Computed values

intermediate of the gas-phase reaction Hf(CH3O)3Cp + HOSiH2OSiH2OH → Hf(OSiH2OSiH2OH)(CH3O)2Cp + CH3OH, singlet, whose only reacting bonds are the old Hf-O and the old H-O and the new Hf-O and the new H-O, off the path; path: direct proton transfer from the second OH; second reactant: a molecular model of a pair of neighbouring silanols; surface modeled: silica by ωB97X-D3(BJ) => d(Hf–O) for the bond broken by the reaction 2.38 Å, Hf-O MBO (bond broken on reaction) 0.31, H-O distance (shorter bond that the reaction breaks) 0.99 Å, H-O Mayer bond order (shorter bond that the reaction breaks) 0.82, H-O distance (longer bond that the reaction breaks) 2.17 Å, H-O Mayer bond order (longer bond that the reaction breaks) 0.00
regular Si-Si bond with added S near the SiO2/Si(001) interface (model 2), 1.9 Å into the Si from interface 1 by HSE (remark: one site in one model; the passivant doesn't stay bonded at the defect; the defect moves or rebonds away from this site; not checked against measurements) => energy gain on capture of a free S atom (positive if bound) without change of the charge state 0 3.23 eV, E_bind (isolated S atom reference, E_F = E_VBM(Si), > 0 if bound) 3.23 eV, E_b vs. free S atom (E_F at Si midgap, positive if bound) 3.23 eV, E_bind (isolated S atom reference, E_F = E_CBM(Si), > 0 if bound) 3.23 eV